tetragonal SnInRu2 (space group P4/mmm, No. 123)
functional: BEEF-vdW
enthalpy of formation: -0.02 eV per atom

LaNi2Ga (space group R-3m)
functional: PET-OMat-S (machine-learned potential)
enthalpy of formation: -0.52 eV per atom

triclinic ordered CaBr0.5Cl3.5 (space group P1, No. 1)
functional: PET-MAD-S 1.6 (machine-learned potential)
enthalpy of formation: -1.63 eV per atom

rhombohedral SnGe4SSe4 (space group R3m, No. 160)
functional: HSE06
enthalpy of formation: -0.21 eV per atom

trigonal Al4In2N3As3 (space group P3m1, No. 156)
functional: PBEsol
enthalpy of formation: -0.34 eV per atom

orthorhombic ZnRhMg (space group Amm2, No. 38)
functional: HSE06
enthalpy of formation: -0.54 eV per atom

orthorhombic ordered In0.2Al0.8P (space group Imm2, No. 44)
functional: r²SCAN+D3(BJ)
remark: doubtful: it includes the strain energy of another functional's geometry
enthalpy of formation: -0.65 eV per atom

orthorhombic Cs2SbF5 (space group Cmcm, No. 63)
functional: r2SCAN
enthalpy of formation: -2.84 eV per atom

monoclinic Zn2Mg2STe2Se (space group Pm, No. 6)
functional: LDA
remark: doubtful: it includes the strain energy of another functional's geometry
enthalpy of formation: -0.77 eV per atom

cubic AlZn4Sc (space group F-43m, No. 216)
functional: SCAN
remark: doubtful: it includes the strain energy of another functional's geometry
enthalpy of formation: -0.18 eV per atom

triclinic BiIn4Sb3S4 (space group P1, No. 1)
functional: r²SCAN+D3(BJ)
enthalpy of formation: -0.48 eV per atom

rhombohedral Ge2MoSiO6 (space group R3, No. 146)
functional: r²SCAN+rVV10
enthalpy of formation: -1.85 eV per atom

hexagonal CuAgBa2Sb2 (space group P-6m2, No. 187)
functional: rev-vdW-DF2
enthalpy of formation: -0.72 eV per atom

Fr5CuO2Te (space group P4/mmm)
functional: r2SCAN
enthalpy of formation: -1.12 eV per atom

CaHfO3 (space group R-3)
functional: r2SCAN
enthalpy of formation: -3.62 eV per atom
experiment: CaHfO3 (Pnma): formation enthalpy -433 kcal/mol, or -3.755 eV/atom (298 K)

orthorhombic Sn8AgCu (space group C222, No. 21)
functional: PBEsol
enthalpy of formation: -0.02 eV per atom

triclinic H2AlCl5 (space group P1, No. 1)
functional: PET-OMAD-S+D3(BJ) (machine-learned potential)
enthalpy of formation: -1.08 eV per atom

ScPt2In (space group P4/mmm)
functional: SOGGA
enthalpy of formation: -0.87 eV per atom

RbAgTl2BrCl3 (space group Pm)
functional: PBEsol
enthalpy of formation: -1.06 eV per atom

tetragonal ZnAu2Pt (space group P4mm, No. 99)
functional: LDA
remark: doubtful: it includes the strain energy of another functional's geometry
enthalpy of formation: -0.20 eV per atom

SrBi2S6 (space group P-31m)
functional: PBEsol
enthalpy of formation: -0.30 eV per atom

rhombohedral Zn2AuBa (space group R-3m, No. 166)
functional: r2SCAN
enthalpy of formation: -0.42 eV per atom

cubic InCuY2 (space group Fm-3m, No. 225)
functional: HSE06
remark: doubtful: it includes the strain energy of another functional's geometry
enthalpy of formation: -0.44 eV per atom

orthorhombic Mo3CrW2 (space group Amm2, No. 38)
functional: rev-vdW-DF2
remark: doubtful: it includes the strain energy of another functional's geometry
enthalpy of formation: 0.05 eV per atom